optB88-vdW//rev-vdW-DF2 predicts that HCOO on ruthenium(10-15) with a chd precoverage of 1.2 per nm² (1.69 nm² cell, chd: 1,3-cyclohexadiene) (remark: the same calculation in rev-vdW-DF2 missed its lab check on clean surfaces; the clean surface's cell may differ in width) has a change in adsorption energy from the clean surface (positive if weaker) of 0.13 eV.

rev-vdW-DF2 predicts that HCHO adsorbed on Mo(110) precovered with 2.3 (EtCp) per nm² (1.75 nm² cell) (remark: this method missed its lab check on clean surfaces; the clean surface's cell may differ in width) has a change in adsorption energy from the clean surface (positive if weaker) of 0.04 eV.